Calculated properties

With r2SCAN, we obtain for RhPd4Pt5 (P4/mmm, tetragonal) a reflectivity (450 nm) of 70 %, a reflectivity (550 nm) of 75 %, a reflectivity (633 nm) of 78 % and a reflectivity (650 nm) of 78 %. With r2SCAN, we obtain for β-LiSn a reflectivity (450 nm) of 66 %, a reflectivity (550 nm) of 61 %, a reflectivity (633 nm) of 58 % and a reflectivity (650 nm) of 58 %.